Computed values

We ran rev-vdW-DF2//r2SCAN+rVV10 on the etch step (*CH2)(*O)2SiF + HF(g) + NH3(g) → (*CH2)(*O)SiF2 + *OH + NH3(g) (HF breaking the Si-O back bond, with NH3 as the proton's relay; CH2 in place of one of the site's O neighbours) on SiO2(101) surface in the α-cristobalite phase with a silanol number of 4.9 OH/nm² (single silanols) (simulation box with 1.63 nm² in-plane area) (remark: not checked against measurements) and found that its energy of the separated products relative to the separated reactants is 0.27 eV, its reaction energy from separated reactants to separated products at the most favorable site found is -0.33 eV and its ΔE_rxn from isolated reactants to adsorbed products (before desorption) is -0.35 eV.

We ran r2SCAN+rVV10 on the reaction Si-C + NH3 → Si-NH2 + H-C of one molecule with one Si-C bond in amorphous SiBCN with 8% H (modelled as Si28B24N54C8H10) (at one 1.93 Å bond picked for a low transition state, with the attacked Si bonded to 3 N and 1 C, and the leaving C to 2 B and 2 Si at angles of 95°, 112° and 129° to the bond) (remark: this method missed its lab check on reaction energies; the glass is a bond-switching model; this glass's gap and easiest reactions may be those of defects) and found that its net reaction energy E_rxn (reference: molecule in vacuum and empty glass matrix, negative values favorable) is -0.58 eV.